## amorphous InGaZnO4 (cooled at 3 K/ps), Ga atom (bonded to 4 O; 3.13 Å from the defect) at an O vacancy holding one H (charge -1; as H on metal; the missing O was bonded to 2 In and 1 Zn; nearest metals Zn at 1.4 Å, Ga at 1.5 Å, In at 2.4 Å, Zn at 2.9 Å and Zn at 3.5 Å)
HSE06 on r²SCAN geometries results
remark: such values missed their lab check; a learned potential made the glass; metals trap two of the electrons, and in HSE06 such forms are almost never as stable as charge +1
C_Q (e²qQ/h) of ⁷¹Ga: -13.3 MHz